Within r2SCAN+rVV10, a surface N atom (bonded to 3 Al, and to Ge of the adsorbate; level with the adsorbate-free surface's top heavy atom) beside reacted GeH4 (split into GeH3 (on N) and H (on Al)) on clean AlN(10-10) (coverage 1.08 per nm²) (remark: other products may be lower) is found to have a shortest N-Al bond distance of 1.90 Å, a longest N–Al bond length of 1.95 Å and an interatomic distance of the N-Ge bond (substrate to adsorbate) of 1.85 Å.